First-principles data

At the r2SCAN+rVV10 level, the band of the C-H stretch of CH3 bonded to N (the higher in wavenumber of 2 such; 2 modes per cell) at the reacting site before the step SiMe3* → SiMe2* + Me* (earlier: SiMe3(NMe2) dissociates at its bond to NMe2) on pristine Ir(111) slab (1.0 nm² cell) (remark: such values missed their lab check in r2SCAN+rVV10) shows a harmonic wavenumber of the band's lowest mode of 3006 cm-1 and a harmonic wavenumber of the band's highest mode of 3012 cm-1. At the DFT-r2SCAN level, an O atom (bonded to 2 In and 2 Zn; 3.83 Å from the defect) at an O vacancy holding two H (charge +2; as one H on metal and a hydroxyl; the missing O was bonded to 3 In and 1 Zn; nearest metals Zn at 1.7 Å, In at 2.0 Å, In at 2.6 Å, In at 3.0 Å and In at 3.6 Å) in amorphous indium-zinc oxide (1:3 In:Zn) (remark: such values missed their lab check; a learned potential made the glass) shows a quadrupole coupling C_Q of ¹⁷O of 2.29 MHz and a field-gradient asymmetry η of 0.48. According to DFT-r2SCAN, polar orthorhombic (Pca21) HfO2 with Ga on 9.38% of the cation sites and V on 9.38% of the cation sites (stress-free, one quasi-random Hf26Ga3V3O64 cell, single domain, axis 1 the long one and 3 along the polarization as counted from fluorite) (remark: not checked against measurements; uncertain, as one strain is very soft) has a piezoelectric constant d31 of -312.6 pm/V, a piezoelectric constant d32 of 47.6 pm/V, a piezoelectric constant d15 of -472.6 pm/V and a piezoelectric constant d24 of -11.9 pm/V. According to BEEF-vdW on rev-vdW-DF2 geometries, an ordered monolayer of the phosphonic acid C10H6F17O3P (R-PO(OH)2 → RPO3H* + ½ H2, R = 1H,1H,2H,2H-perfluorodecyl) on pristine (0001) facet of Ti (2.69 molecules per nm², 1 per cell) (remark: not checked against measurements; r2SCAN+rVV10's magnetism here may be an artefact; a packing that reacted further is lower, so the layer may not last; without spin, though the layer may be magnetic) has a reaction energy per molecule (from the uncoated surface and the gas, negative if favourable) of -4.38 eV. According to DFT (LDA), 4L GaSe (AbbA/CaaC/AccA/CaaC) (sites lettered from the bottom, anions in capitals) (remark: not checked against measurements) has a spacing between the facing atomic planes of layers 1 and 2 (from the bottom) of 3.097 Å, a spacing between the facing atomic planes of layers 2 and 3 (from the bottom) of 3.143 Å and a spacing between the facing atomic planes of layers 3 and 4 (from the bottom) of 3.144 Å. At the DFT-r2SCAN level, an O atom (neighbours Ga at 1.79 Å (which has 4 O), Zn at 1.99 Å (5 O), In at 2.17 Å (6 O); 3.92 Å from the defect) at an O vacancy (charge 0; the missing O was bonded to 2 In, 1 Ga and 1 Zn; nearest metals In at 1.7 Å, Ga at 1.8 Å, Zn at 2.2 Å, In at 2.4 Å and In at 3.4 Å) in amorphous multicomponent oxide with In, Ga and Zn cations in a mole ratio of 3:2:1 (remark: such values missed their lab check; a learned potential made the glass; the sign means little, as η is near 1) shows a quadrupole coupling C_Q of ¹⁷O of 4.17 MHz and a field-gradient asymmetry η of 0.93. According to DFT-HSE06, N-on-O substitutional defect near the amorphous HfO<sub>2</sub>/amorphous In<sub>3</sub>GaZn<sub>2</sub>O<sub>8</sub> heterointerface (2.6 Å into the amorphous In3GaZn2O8 from interface 1) (remark: one site in one model; shallow levels aren't counted; includes a wider rearrangement of the stack; a more oxidized form may be more stable; its depth differs with its charge) has a stable charge with the Fermi level at the VBM of amorphous In3GaZn2O8 of 5 e and a stable charge with the Fermi level at the CBM of amorphous In3GaZn2O8 of -1 e. According to r2SCAN+rVV10, a free-standing HfO<sub>2</sub> slab (parent phase: polar orthorhombic Pca21, orientation: (001), cation layers: 6) (polar axis c, 1×2 cell, with 2 × (OH⁻ added on the positive face and H⁺ added on the negative face), doped with 1 La for Hf and 1 F for O per 52 Å² cell, dopants in the outermost cation layer at the polarization's negative face) (remark: not checked against measurements) has a mean change on doping in the bond vectors of cation layer 1 (counted from the polarization's positive face) of 0.00 Å, a mean change on doping in the bond vectors of cation layer 2 (counted from the polarization's positive face) of 0.01 Å, a mean change on doping in the bond vectors of cation layer 3 (counted from the polarization's positive face) of 0.02 Å, a mean change on doping in the bond vectors of cation layer 4 (counted from the polarization's positive face) of 0.05 Å, a mean change on doping in the bond vectors of cation layer 5 (counted from the polarization's positive face) of 0.17 Å and a mean change on doping in the bond vectors of cation layer 6 (counted from the polarization's positive face) of 0.39 Å. At the DFT-r2SCAN level, cubic zirconium nitride (ZrN) (Fm-3m, No. 225) (under a constant hydrostatic tension of 2 GPa, in tension along [111], other stresses relaxed, stress and strain counted from the hydrostatic state) shows a transverse strain (along [1-10], at 1% tensile strain) of -0.3 %, a transverse strain (along [1-10], at 2.5% tensile strain) of -0.7 %, a transverse strain (along [1-10], at 5% tensile strain) of -1.3 %, a transverse strain (along [1-10], at 7.5% tensile strain) of -1.9 %, a transverse strain (along [1-10], at 10% tensile strain) of -2.3 % and a transverse strain (along [1-10], at 12.5% tensile strain) of -2.8 %. At the r2SCAN with half a core hole level, an O atom (neighbours Ga at 1.84 Å (which has 4 O), Ga at 1.93 Å (5 O), Zn at 1.97 Å (4 O)) in amorphous gallium-zinc oxide (5:1 Ga:Zn) (defect-free, quenched sample 4, 1 eV broadening, energy scale calibrated to ZnO's measured peak) (remark: not checked against measurements; a learned potential made the glass) shows a peak cross-section of the O K-edge absorption (1st of 4 peaks) of 1.15 Mb, a peak cross-section of the O K-edge absorption (2nd of 4 peaks) of 1.22 Mb, a peak cross-section of the O K-edge absorption (3rd of 4 peaks) of 0.75 Mb and a peak cross-section of the O K-edge absorption (4th of 4 peaks) of 0.49 Mb. At the DFT-r2SCAN level, F on O's site next to a vacancy of Hf in HfSiO4 (I41/amd) (charge -3, atom: F with 1 Si at 1.62 Å and 1 Hf at 2.40 Å, part of the defect) shows a Bader charge of F (ground state) of -0.84 e. According to PBEsol on r2SCAN geometries, Zr diffusion via vacancies in hexagonal niobium diboride (NbB<sub>2</sub>) (P6/mmm, No. 191) (on Nb's site, paired with a vacancy of Nb) (remark: not checked against measurements) has a solute-vacancy binding energy (positive if they attract) of 0.02 eV. At the r2SCAN+rVV10 level, the etch reaction HfF4(s) + en(g) → HfF4(en)(g) (en = ethylenediamine) of HfF<sub>4</sub> (bulk) (C2/c) shows an overall reaction energy per atom removed of 0.70 eV. According to binary-encounter-Bethe (BEB) theory on G0W0 levels//ωB97X-D3(BJ), gaseous O2CH (name: the neutral radical of the formato ligand) (remark: not checked against measurements) has an electron-impact ionization rate coefficient (Maxwellian electrons, kT = 2 eV) of 3.4e-17 m³/s, an electron-impact ionization rate coefficient (Maxwellian electrons, kT = 3 eV) of 4.1e-16 m³/s, an electron-impact ionization rate coefficient (Maxwellian electrons, kT = 5 eV) of 3.7e-15 m³/s and an electron-impact ionization rate coefficient (Maxwellian electrons, kT = 10 eV) of 2.5e-14 m³/s. At the scalar-relativistic CCSD(T) level, a free pair of neutral technetium and lead atoms (lowest electronic state found, head-on collision, by centre-of-mass energy) (remark: not checked against measurements; lacks spin-orbit coupling, which matters here) shows a distance of closest approach (at 10 eV) of 1.792 Å and a distance of closest approach (at 100 eV) of 1.260 Å. According to HSE06-D3(BJ)//r2SCAN+rVV10, the reaction Al(NH2)* + 2 F* → Al vacancy + AlF2(NH2)(g) at a top Al atom (originally bonded to 3 O and 3 F) on fluorine-passivated α-Al<sub>2</sub>O<sub>3</sub>(0001) with 15.3 fluorine atoms per nm² (1.37 nm² cell) (remark: not checked against measurements) has a desorption energy of the etch product of 4.77 eV. According to DFT-PBEsol, F at the coincidence boundary between Cu (111) and Ti (0001) (one solute atom per 0.66 nm², matched at 4:3 surface cells, rotated by 30°, Ti strained by -0.6% and -0.6%) (remark: the same calculation in r2SCAN missed its lab check; an idealized interface, with no sites tried inside the Ti; the conductor would break within itself first) has a Rice-Wang change in the work of separation per solute atom (negative if embrittling) (solute on the Cu fracture surface) of 0.12 eV. At the DFT-PBEsol level, the band of the torsion of OH bonded to Si (one mode per cell) at the reacting site before the step O-H* + SiMe3(OEt) → O-SiMe2(OEt)* + CH4 on amorphous SiO2 with 4.1 OH per nm² (1.5 nm² cell) (remark: not checked against measurements; one small patch, and a learned potential made the glass; less sure, as it couples to atoms that were held) shows an infrared intensity (per cell, field normal to the surface) of 9.4 km/mol. At the DFT-r2SCAN level, a Si–Si defect pair (Si<sub>C</sub>–Si<sub>C</sub>) in 4H-silicon carbide (4H polytype, charge 0, Cs symmetry, local vibrational mode: the highest of 5, in a phonon gap) (remark: its lab check passed, but had no case like this) shows an isotope shift of the harmonic wavenumber (³⁰Si in place of ²⁸Si at the defect's Si) of -4.0 cm-1. At the HSE06 + one-dimensional multiphonon theory level, P replacing O (P<sub>O</sub>) in β-gallium oxide (C2/m, No. 12) (on the O site with 4 Ga neighbours at a mean 2.01 Å, net spin 0 μB at charge +5 and 1 μB at charge +4) (remark: it has rearranged away from the named sites; the same atoms are lower as another defect; one charge is never the lowest (negative U); an unsure charge correction; from an extrapolated curve; near or past the s-wave limit, so it only shows fast capture; such values missed their lab check badly, and real capture can be far faster) shows a direct multiphonon capture cross-section at 300 K (electron capture at charge +5) of 6.4e-14 cm², a direct multiphonon capture cross-section at 150 K (electron capture at charge +5) of 9.6e-14 cm², a direct multiphonon capture cross-section at 450 K (electron capture at charge +5) of 5.4e-14 cm², a direct multiphonon capture coefficient at 300 K (electron capture at charge +5) of 1.4e-06 cm³/s and an activation energy of the capture cross-section near 300 K (electron capture at charge +5) of -0.01 eV. At the r2SCAN+rVV10 level, perovskite BaZrO<sub>3</sub> with 2 substitutional Ga_Zr and 1 V_O in 8 formula units (lowest arrangement found, stress-free, space group Amm2, pseudocubic axes a ≤ b ≤ c) (remark: this method missed its lab check; its symmetry isn't settled) shows a soft-mode frequency along a of 128 cm-1, a soft-mode frequency along b of 128 cm-1, a soft-mode frequency along c of 114 cm-1, a soft-mode share of the ionic permittivity along a of 0.13, a soft-mode share of the ionic permittivity along b of 0.13 and a soft-mode share of the ionic permittivity along c of 0.57. According to DFT-r2SCAN, an O atom (bonded to 2 Ga and 1 Zn; 1.77 Å from the defect) at interstitial H (charge +1; as a hydroxyl; nearest metals Zn at 2.3 Å, Zn at 2.4 Å, Zn at 2.5 Å, Ga at 2.8 Å and Zn at 2.8 Å) in amorphous In-Ga-Zn oxide (In:Ga:Zn = 1:3:6) (remark: not checked against measurements; a learned potential made the glass; without the cell's charged background, about 0.2 eV higher per unit of positive charge; with the core hole its sign may differ) has an initial-state O 1s binding-energy shift (relative to its element's mean in the defect-free film) of 0.40 eV and an initial-state O 1s binding-energy shift (relative to the same atom without the defect) of 0.41 eV. At the DFT-HSE06 level, interstitial H next to interstitial O in monoclinic HfO2 (P21/c) (net spin 0 μB at charge +1 and 1 μB at charge 0, in a metastable form at charge 0) (remark: a lower electronic state was found; one charge is never the lowest (negative U); such values missed their lab check) shows a relaxation energy (charge +1, from the geometry of charge 0) of 2.80 eV, a Huang Rhys factor (charge +1, from the geometry of charge 0) of 57, an effective phonon energy (charge +1, along the +1/0 configuration coordinate) of 47 meV and an effective phonon energy (charge 0, along the +1/0 configuration coordinate) of 32 meV. According to r2SCAN on r2SCAN+rVV10 geometries, a C atom (bonded to H and 2 C) of intact adsorbed pyrrole on bare Ge(100), with buckled dimers (p(2×2)) (coverage 0.78 per nm²) (remark: less sure, as electrons probably drifted into a level that the hole pulls down) has a Bader charge of C (with the core hole, counting its charge) of -1.21 e and an adsorbate's gain of Bader electrons with the core hole (which overstates the charge transfer) of 0.29. At the DFT-r2SCAN level, a CuInP2S6-type monolayer of AgBiP2Se6 (relaxed from a polar start, dipole pointing up) (remark: not checked against measurements; it has no polar well) shows a calculated band gap of 1.84 eV. According to rev-vdW-DF2, the reaction Ru(dmpd)2* → Ru(dmpd)* + dmpd* on Ru(10-15) precovered with 5.9 NH per nm² (1.69 nm² cell, dmpd: 2,4-dimethylpentadienyl) (remark: this method missed its lab check on clean surfaces' barriers; the layer rearranges into a higher form than its reference, and a lower one may exist; the search may have missed a lower arrangement of the layer; DFT didn't follow the whole path; the clean surface's value is doubtful) has an energy of the transition state less that on the clean surface, both relative to the gas of 2.98 eV. According to RPBE//rev-vdW-DF2, N<sub>2</sub>H<sub>4</sub> on Rh(111) with 1.9 preadsorbed MeCp ligands per nm² (1.57 nm² cell) (remark: the same calculation in rev-vdW-DF2 missed its lab check on clean surfaces) has an adsorption energy (negative if bound) of -0.27 eV. According to ωB97M-V/C-PCM//B3LYP-D4, Si–H bond breaking in the silicon cluster model Si(SiH<sub>3</sub>)<sub>2</sub>(OH)–H by the OH⁻ anion and N(CH<sub>3</sub>)<sub>4</sub>⁺ cation in aqueous solution (3 further explicit waters, etchant at 1 mol/L, its parts already together, associative path) (remark: this method missed its lab check; in ωB97M-V/SMD it lies below a neighboring minimum, so is no barrier from that side) has a Gibbs energy of the third transition state relative to the separated reactants (H transfer, 25 °C) of 4.7 kJ/mol. According to LAK on r2SCAN geometries, an O atom (bonded to 2 Ga and 1 Zn; 2.68 Å from the defect) at interstitial H (charge -1; as H on metal; nearest metals Ga at 1.6 Å, Zn at 2.1 Å, Ga at 2.9 Å, Zn at 3.0 Å and Zn at 3.3 Å) in amorphous Ga-Zn oxide (Ga:Zn = 1:1) (remark: such values missed their lab check; a learned potential made the glass; usually not the lowest form at this charge) has a quadrupole coupling C_Q of ¹⁷O of 5.98 MHz. According to DFT-r2SCAN, a H–H defect pair (H<sub>i</sub>–H<sub>i</sub>) in fluorite calcium fluoride (charge 0, D3d symmetry) has a bond length H-H (at the defect) of 0.729 Å and a net spin moment of 0 μB. At the DFT-r2SCAN level, the recoil ejection of H from the surface of 1L MoS<sub>2</sub> + 1.4 H nm⁻² (kick along the outward normal to the H atom, which has 1 H-S bond to the surface and is outermost, 1.40 nm² cell at 0 K) shows a length of its H-S bond to the surface (before the kick) of 1.40 Å, a Bader charge of the kicked H (before the kick) of 0.02 e and a mean Bader charge of the S bonded to it (before the kick) of -0.40 e. At the DFT-PBEsol level, antisite disorder in OsSi (Pm-3m) (long-range order parameter 0.75, where 1 is ordered and 0 random, begun with parallel moments) (remark: run without spin, though such a defect may be magnetic; the lattice partly rebuilt itself on relaxing; relaxed without spin) shows a density of states at the Fermi level of 0.26 states/(eV atom) and an energy above the perfect crystal of 0.224 eV/atom.